{"formula": "a-SiO2 slab with 4.1 surface OH per nm²", "case": "reaction [C4H10O2Si]H* + Hf(NMe2)4 → [C4H10O2Si]Hf(NMe2)3* + HNMe2 (Hf(NMe2)4 = tetrakis(dimethylamido)hafnium) at a full inhibitor layer of butyltrihydroxysilane (bound by Si(nBu)(OH)3 + H* → SiC4H11O2* + H2O; 2.8 per nm²), less one molecule per cell,, 1.45 nm² surface unit cell", "xc": "r2SCAN+rVV10", "remark": "not checked against measurements; one patch of a glass that a learned potential made; the slab has a lower form", "reaction energy from the separated reactants to the adsorbed products [eV]": -2.56, "ΔE, separated reactants → separated products [eV]": -1.40}
{"formula": "gaseous NbMe⁺", "case": "quartet, cation of: methylniobium", "xc": "PBE0-D3(BJ)//ωB97X-D3(BJ)", "remark": "the doublet is spin-contaminated, so the true gap may differ much", "electronic spin-state splitting E_doublet − E_quartet [eV]": 0.60}
{"formula": "dissociation of adsorbed CH2CCH into adsorbed CH2CC and H on Mo(111)", "xc": "optB88-vdW//rev-vdW-DF2", "remark": "not checked against measurements", "reaction energy E_rxn, non-interacting separate adsorbates [eV]": -0.36}
{"formula": "molybdenum silicide (MoSi2)", "sg": "I4/mmm", "case": "(100) facet, C11b structure, 16.0 Å slab, with a stepped cut in a cell of 3.20 × 15.63 Å, for the outermost Mo atom", "xc": "r2SCAN", "Bader effective charge Q [e]": 0.10, "minimum Mo-Si distance [angstrom]": 2.507}
{"formula": "amorphous InGaZnO4 cooled from the melt at 3 K/ps", "case": "O atom (bonded to 1 In and 2 Ga; 3.67 Å from the defect) at an O vacancy (charge +2; the missing O was bonded to 1 In, 1 Ga and 2 Zn; nearest metals Zn at 2.1 Å, Zn at 2.3 Å, In at 2.5 Å, Zn at 3.0 Å and Ga at 3.1 Å)", "xc": "r2SCAN", "remark": "such values missed their lab check; a learned potential made the glass; includes a lasting rearrangement of the glass", "¹⁷O NMR quadrupolar coupling parameter C_Q [MHz]": 5.34, "η (EFG)": 0.49}
{"formula": "cubic BAs", "case": "O(As), charge state +1, O relaxed off-center", "xc": "PBEsol", "remark": "from a small supercell, whose images affect the defect strongly", "distance r(O–B) to the 2 nearest B atoms adjacent to O or to its site before relaxation [angstrom]": 1.48, "O–B stretching force constant for the 2 nearest B atoms among the neighbors of O and of its initial site [eV/Å²]": 11.2, "d(O–B) for the 3rd closest B neighboring O or its starting site [angstrom]": 2.73, "k_stretch(O–B) for the 3rd closest B to O among those adjacent to it or to its initial site [eV/Å²]": -1.4, "oxygen–boron separation for the 4th closest B in the combined coordination environment of O and its unrelaxed site [angstrom]": 2.76, "O–B stretching force constant for the 4th nearest B among the neighbors of O and of its initial site [eV/Å²]": -1.4}
{"formula": "reaction IrCp(CO)2* + O* → IrCp(CO)* + CO2* on Ir(211)", "xc": "harmonic transition-state theory on rev-vdW-DF2", "remark": "this method missed its lab check on barriers; a pose with a barely broken bond is lower; a lower path, on which other bonds change too, may exist; only an estimate, as no saddle converged", "log10 of the forward reaction rate per site in s⁻¹ at unit coverages and 200 °C": -8.3, "log10 of the forward reaction rate per site in s⁻¹ at unit coverages and 300 °C": -4.7, "log10 of the forward reaction rate per site in s⁻¹ at unit coverages and 400 °C": -2.1}
{"formula": "a-In–Ga–Zn–O with cation ratio In:Ga:Zn = 5:1:6", "case": "O atom (bonded to 2 In and 1 Zn; 3.13 Å from the defect) at interstitial H (charge -1; as H on metal; nearest metals Zn at 1.6 Å, Zn at 1.7 Å, In at 2.7 Å, In at 3.4 Å and Ga at 3.6 Å)", "xc": "r2SCAN", "remark": "such values missed their lab check; a learned potential made the glass; usually not the lowest form at this charge; includes a lasting rearrangement of the glass", "¹⁷O NMR quadrupolar coupling parameter C_Q [MHz]": 4.06, "η (EFG)": 0.64}
{"formula": "pristine In–O bond near the a-Al2O3/bixbyite In2O3(001) interface", "case": "0.6 Å into the bixbyite In2O3 from interface 2, total charge 0, reaction: In-O + H2O → In-OH + H-O", "xc": "RPBE", "remark": "one path at one site in one model; the reactants have a lower arrangement; not checked against measurements", "IS energy referenced to the separated reactants, neutral site and gas-phase H2O [eV]": 1.62}
{"formula": "otherwise H-covered Si(001)-(2×1) with an in-plane strain of +1.5%", "case": "reaction Cl* + H* → HCl(g) (recombinative desorption; both atoms leave one Si atom) with both atoms from the first of two neighbouring top atoms that aren't dimerised (SiH-Cl and SiH-H), surface cell area 2.44 nm²", "xc": "transition-state theory on HSE06-D3(BJ)//r2SCAN+rVV10", "remark": "r2SCAN+rVV10 missed its lab check on barriers", "log10 k (k in s⁻¹) at 400 °C": -6.0, "log10 k (k in s⁻¹) at 600 °C": -1.4, "log10 k (k in s⁻¹) at 800 °C": 1.5, "log10 k (k in s⁻¹) at 1000 °C": 3.4}
{"formula": "gaseous Al(OH)2", "case": "name: dihydroxoaluminium", "xc": "ωB97M-V//ωB97X-D3(BJ)", "remark": "a structure keeps a stray imaginary mode", "energy of the relaxed cation relative to the cation at the neutral geometry [eV]": -0.90}
{"formula": "gas-phase reaction MgCp2(NMe3) → MgCp2 + NMe3", "xc": "PBE0-D3(BJ)", "remark": "not checked against measurements", "BDE at 298 K [kJ/mol]": 15.7, "entropy of reaction at 298 K and 1 bar [J/(mol K)]": 153}